r2SCAN+rVV10 predicts that SnAs2Se4 (space group R-3m) has a volume of 24 Å³ per atom.

r²SCAN gives LiMg2Ga3 (space group Cmmm) a volume of 17 Å³ per atom.

r²SCAN gives Ca3MgTiN4 (space group Pnna) a volume of 15 Å³ per atom.

r²SCAN predicts that LaSiAsO6 (space group P312) has a volume of 12 Å³ per atom.

GGA-PBE gives NaCuAs (space group P4/nmm) a volume of 19 Å³ per atom.

r²SCAN gives TcAlGe (space group C2/m) a volume of 14 Å³ per atom.

r²SCAN predicts that LaCoGeSi2 (space group I4mm) has a volume of 17 Å³ per atom.

HSE predicts that CsLuS2 (space group P63/mmc) has a volume of 28 Å³ per atom.

r2SCAN+rVV10 predicts that Ba2BeP2 (space group Ibam) has a volume of 26 Å³ per atom.

r²SCAN gives LiMg2In2 (space group Cmcm) a volume of 22 Å³ per atom.

r2SCAN+rVV10 predicts that Y2C2BrF (space group C2/m) has a volume of 18 Å³ per atom.

r2SCAN+rVV10 gives irarsite (IrAsS) (space group P213) a volume of 16 Å³ per atom.